Computed values

Calculations on Ti2Nb2In (C2/m) with PET-OMAD-S (machine-learned potential) yield a bulk modulus B_0 of 115 GPa. Calculations on the Ir-Zn-Al compound Ir5ZnAl4 (P4/mmm, tetragonal) with PET-OMat-S (machine-learned potential) yield a bulk modulus B_0 of 222 GPa. Calculations on CoRhF6 (cobalt rhodium fluoride) (R-3, rhombohedral) with DFT (PBEsol) yield a bulk modulus B_0 of 42 GPa. With PET-OMat-S (machine-learned potential), we obtain for the Pt-Cu-Al compound Pt4Cu3Al3 (P3m1, trigonal) a bulk modulus B_0 of 148 GPa. With rev-vdW-DF2, we obtain for InSiTe3 (P-31m) a bulk modulus B_0 of 27 GPa. Calculations on the Cs-Na-Bi compound CsNa2Bi (Pmmn, orthorhombic) with DFT-LDA yield a bulk modulus B_0 of 13 GPa. Calculations on the Rh-Au compound RhAu8 (I4/mmm, tetragonal) with DFT (PBEsol) yield a bulk modulus B_0 of 184 GPa. Calculations on MgIrP (Pnma) with DFT (PBEsol) yield a bulk modulus B_0 of 158 GPa.